{"compound": "dissociative electron capture by La(OH) to form La + OH⁻ in the gas phase", "method": "r²SCAN-D4//ωB97X-D3(BJ)", "remark": "not checked against measurements; an atom's spin-orbit lowering may be too small", "thermochemical threshold E_th(0 K) [eV]": 3.58}
{"compound": "Si(110) with a monolayer of H (one on each outermost Si atom)", "system": "etch step (*Si)(*SiH)SiF2 + H2O2(g) → (*Si)SiF2(OH) + *SiH(OH) (H2O2 breaking the Si-Si chain bond; once the site has reacted with 1 HF), 1.25 nm² cell", "method": "RPBE//r²SCAN+rVV10", "remark": "not checked against measurements", "ΔE_rxn from isolated reactants to product [eV]": -3.48, "reaction energy from separated reactants to product at the most favorable site found [eV]": -3.55}
{"compound": "elementary step AlH(N(CH3)2)* → AlH* + N(CH3)2* over the Al/Sc-terminated Al3Sc(111) slab", "method": "optB88-vdW//rev-vdW-DF2", "remark": "the same calculation in rev-vdW-DF2 missed its lab check", "transition-state energy relative to the adsorbed reactant [eV]": 1.29}
{"compound": "Pca21-phase Hf0.5Zr0.5O2 with yttrium on 6.25% of its cation sites, 1.56% of its O sites vacant to compensate and a further 3.12% vacant without compensation", "system": "stress-free, one quasi-random Hf15Zr15Y2O61 cell", "method": "r²SCAN+rVV10", "effective coordination number around Y": 6.3, "mean bond distance of Y to its bonded neighbours [Å]": 2.255, "effective coordination number around Hf": 6.5, "mean bond distance of Hf to its bonded neighbours [Å]": 2.128, "effective coordination number around Zr": 6.3, "mean bond distance of Zr to its bonded neighbours [Å]": 2.138}
{"compound": "O-covered Ir(111) (1.0 O atoms per nm² on the terrace)", "system": "etch step *Ir + *O → IrO(g) (the Ir is an adatom, and takes O from the terrace), 1.02 nm² cell", "method": "r²SCAN+rVV10", "interatomic Ir-O distance in the activated complex (bond made by the reaction) [Å]": 2.41, "Ir-O interatomic distance at the saddle point, shorter of two bonds the reaction breaks [Å]": 2.03, "Ir-O interatomic distance at the saddle point, longer of two bonds the reaction breaks [Å]": 2.59, "lower bound on the imaginary frequency of the first-order saddle point [cm-1]": 217}
{"compound": "5-layer stack of WSe2 in AbA BcB AbA BaB CbC stacking", "system": "sites lettered from the bottom, anions in capitals", "method": "rev-vdW-DF2 with spin-orbit coupling", "remark": "not checked against measurements", "energy of the conduction band bottom at 0.56 of the Γ-to-K line with the top-side vacuum level set to zero [eV]": -4.029, "share of the CBM partial charge density in layer 1 from the bottom [%]": 13, "share of the CBM partial charge density in layer 2 from the bottom [%]": 26, "share of the CBM partial charge density in layer 3 from the bottom [%]": 42, "share of the CBM partial charge density in layer 4 from the bottom [%]": 14, "share of the CBM partial charge density in layer 5 from the bottom [%]": 4}
{"compound": "surface reaction chain-C6(ads) → CCCC(ads) + C2(ads) on the Si-terminated (10-12) surface of NbSi2", "system": "chain-C6: a chain of bare carbon atoms", "method": "RPBE//rev-vdW-DF2", "remark": "not checked against measurements", "reaction energy relative to isolated adsorbed species, without coadsorbate interactions [eV]": -0.07}
{"compound": "silanol-terminated SiO2 (α-cristobalite, (101) face) with 4.9 single ≡Si–OH sites per nm²", "system": "C atom (in C6H20HfN3O3Sn; bonded to 3 H and N; one of 6 alike) of the adsorbed product of the step Hf-O-H* + Sn(NMe2)4 → Hf-O-Sn(NMe2)3* + HNMe2 (earlier: HfCl4 binds at O-H and loses Cl as HCl, then H2O replaces the grafted group's Cl with OH, releasing HCl (three times)), coverage 0.61 per nm²", "method": "PBEsol ΔSCF on r²SCAN+rVV10 geometries", "remark": "its lab check passed, but had no case like this; the product may have lower forms", "C 1s BE (vs. E_vac of the adsorbate-free surface, one-point calibration to experiment) [eV]": 291.37}
{"compound": "ethylenediamine-promoted hydrolytic cleavage of the Si–N bond of Si(OH)3-N(SiH3)2 (a cluster representing silicon nitride) in water", "system": "3 further explicit waters, etchant at 1 mol/L, associative path", "method": "ωB97M-V/SMD//B3LYP-D4", "remark": "this method missed its lab check", "relative electronic energy of the product complex (separated reactants set to zero) [kJ mol⁻¹]": -89.3}
{"compound": "reaction SiCl* + H* → HCl* + Si* on Si-terminated TiSi(210) (axes b < c < a)", "method": "rev-vdW-DF2", "remark": "this method missed its lab check; only an estimate, as no saddle converged", "activation energy relative to the separately adsorbed reactants [eV]": 1.43}
{"compound": "unsupported (001) nanosheet comprising 6 cationic layers of orthorhombic Pca21-HfO2", "system": "polar axis c, 1×2 cell, with 2 × (OH⁻ added on the positive face and H⁺ added on the negative face) per 52 Å² cell", "method": "r²SCAN+rVV10", "remark": "not checked against measurements; sensitive to the arrangement of H; the k-mesh can miss a band edge", "ionization energy at the positive polar face [eV]": 6.91, "ionization potential of the negatively polarized surface [eV]": 5.83, "electron affinity E_vac − E_C on the side with positive bound polarization charge [eV]": 2.72, "electron affinity (EA) on the face with negative polarisation charge [eV]": 1.64, "calculated energy band gap (counting any surface states) [eV]": 4.19}
{"compound": "clean TiN(100)", "system": "reaction RuO4 → RuO3* + O* at a full inhibitor layer of CF3COOH (bound by CF3COOH → C2O2F3* + ½ H2; 5.6 per nm²), less one molecule per cell,, 1.78 nm² cell, gas at 10 Pa", "method": "transition-state theory on optB88-vdW//r²SCAN+rVV10", "remark": "not checked against measurements; with estimated vibrations", "Arrhenius activation energy of the surface reaction starting from the adsorbed state at 250 °C [eV]": 0.96, "log10 of the first-order rate constant for reaction of the adsorbed species, in s⁻¹, at 250 °C": 4.0, "log10 of the rate constant of the reverse reaction in s⁻¹ at 250 °C": 9.9, "log10 of the forward turnover frequency in s⁻¹ at 250 °C, neglecting the reverse reaction": 3.8}
{"compound": "thermal ALD of Mo on Mo(110) from Mo((CH3)3CN)2(N(CH3)2)2, then chd", "system": "doses: 10 Pa for 2 s then 100 Pa for 10 s, with 5 s purges, chd: 1,3-cyclohexadiene", "method": "a mean-field microkinetic model on optB88-vdW//rev-vdW-DF2 (worse than guessing on published processes)", "remark": "this model missed its lab check; the model has no sink for the precursor's carbon, so any that stays limits growth; no growth of Mo, with solid C favoured; that may be false, as this functional puts deposition too far uphill", "net Mo GPC at 100 °C [atoms/nm²]": 0.00, "net Mo GPC at 200 °C [atoms/nm²]": 0.00, "net Mo GPC at 300 °C [atoms/nm²]": 0.00, "net Mo GPC at 400 °C [atoms/nm²]": 0.00}
{"compound": "low-density a-InGaZnO4 (ρ = 5.53 g/cm³)", "system": "O atom (neighbours Ga at 1.81 Å (which has 4 O), In at 2.11 Å (6 O), In at 2.34 Å (5 O); 3.36 Å from the defect) at an O vacancy (charge +2; the missing O was bonded to 1 Ga and 2 Zn; nearest metals Zn at 2.3 Å, Ga at 2.3 Å, Ga at 3.0 Å, Zn at 3.2 Å and Ga at 3.8 Å)", "method": "LAK on r²SCAN geometries", "remark": "such values missed their lab check; a learned potential made the glass; includes a lasting rearrangement of the glass", "¹⁷O NMR quadrupolar coupling parameter C_Q [MHz]": 4.45, "quadrupole asymmetry parameter η": 0.69}
{"compound": "the reaction CH3N* → CH2N* + H* on Al-terminated Al3Ta(110)", "method": "harmonic transition-state theory on r²SCAN+rVV10//rev-vdW-DF2", "remark": "the same calculation in rev-vdW-DF2 missed its lab check on barriers", "lg(k_fwd/s⁻¹) at 200 °C": 0.2, "lg(k_fwd/s⁻¹) at 300 °C": 2.5, "lg(k_fwd/s⁻¹) at 400 °C": 4.1, "log10 of the reverse rate constant in s⁻¹ at 300 °C, per site at unit coverages": 11.1}
{"compound": "alpha-Al2O3", "system": "cadmium substituting for aluminum (CdAl), net spin 2 μB at charge +1 and 1 μB at charge 0", "method": "r2SCAN meta-GGA", "remark": "the carrier changes its orbital on the way; a real capture probably passes through an excited state; such barriers missed their lab check, and real ones can be far lower", "classical activation energy for hole capture at charge 0, from the CC diagram [eV]": 0.01, "Marcus activation energy for hole capture by the defect in charge state 0 [eV]": 0.01}
{"compound": "clean (0001) surface of ruthenium", "system": "reaction [C5H9O2]* + Ru(tmm)(CO)3 → [C5H9O2]Ru(tmm)(CO)2* + CO (Ru(tmm)(CO)3 = tricarbonyl(trimethylenemethane)ruthenium) at a full inhibitor layer of pivalic acid (bound by tBuCOOH → C5H9O2* + ½ H2; 3.8 per nm²), less one molecule per cell,, 1.57 nm² cell", "method": "rev-vdW-DF2//r²SCAN+rVV10", "remark": "not checked against measurements; from a constrained structure, not a true saddle; the products lie above the transition state", "saddle-point energy relative to the isolated reactants [eV]": 0.64}
{"compound": "zinc-blende AsGa", "system": "hydrogen at an interstitial site (H_i), charge 0, spin 1/2, about C3v symmetry, nucleus: Ga with 1 H at 1.68 Å and 3 As at 2.43 Å, 3.39 Å from the atom with the most spin", "method": "PBEsol on HSE06 geometries", "remark": "this charge is never the stable one", "Voronoi atomic spin population ρ [electrons]": 0.106}
{"compound": "wurtzite AlN containing 8.33 at.% gallium relative to total cations", "system": "stress-free, one quasi-random Al44Ga4N48 cell, single domain", "method": "HSE06 hybrid DFT", "remark": "not checked against measurements", "stiffness coefficient C11 [GPa]": 403, "stiffness coefficient C12 [GPa]": 140, "stiffness coefficient C13 [GPa]": 108, "stiffness coefficient C33 [GPa]": 386, "stiffness coefficient C44 [GPa]": 120}
{"compound": "reaction CrOF3(g) → CrOF2(g) + F(g)", "method": "ωB97M-V//ωB97X-D3(BJ)", "remark": "not checked against measurements", "D_0 [eV]": 3.40}
{"compound": "gaseous diisopropylzinc (Zn(iPr)2)", "system": "Zn atom (bonded to 2 C), isolated molecule", "method": "HSE06 ΔSCF on r²SCAN+rVV10 geometries", "remark": "its lab check passed, but lacked some of these elements; its calibration, in a metal, may not carry over", "Zn 2p3/2 binding energy (referenced to the vacuum level, calibrated to one measured line) [eV]": 1028.23}
{"compound": "Ti", "space_group": "P6_3/mmc", "system": "nitrogen at an interstitial site (N_i), under 1 bar each of NH3 and H2, if no compound forms", "method": "PBEsol on rescaled r²SCAN geometries", "remark": "the same calculation in r2SCAN missed its lab check on heats of solution; beyond the dilute limit, so only a formal value", "log₁₀ c_eq (dissolved N atoms per host atom, T = 100 °C)": 44.8, "log₁₀ c_eq (dissolved N atoms per host atom, T = 400 °C)": 25.4, "log₁₀ c_eq (dissolved N atoms per host atom, T = 800 °C)": 16.6}
{"compound": "B2 AlNi", "system": "silver substituting for nickel (AgNi)", "method": "DFT (PBEsol)", "remark": "not checked against measurements", "V_rel [Å3]": 8.0, "slope of the defect formation energy versus biaxial strain in the (001) plane (tensile positive) [meV/%]": -60, "∂E_form/∂ε for [100] uniaxial loading with free lateral relaxation, tensile strain positive [meV/%]": -18}
{"compound": "Pt", "space_group": "Fm-3m", "system": "in shear on (111) along [-1-12], other stresses relaxed", "method": "r2SCAN meta-GGA", "remark": "not checked against measurements; a lower, probably false magnetic state was set aside; sensitive to the electronic smearing; in r2SCAN an instability sets in before the peak", "engineering shear strain γ_m corresponding to the stress maximum [%]": 14}